Q: What does r²SCAN give for Re2Co3Al (space group Cmmm, #65)?
A: The magnetic moment per atom is 0.00 μB per atom.

Q: What does r²SCAN give for Co3Ga2 (space group P4/mmm, #123) (remark: the magnetic order is undecided)?
A: The magnetic moment per atom is 0.48 μB per atom.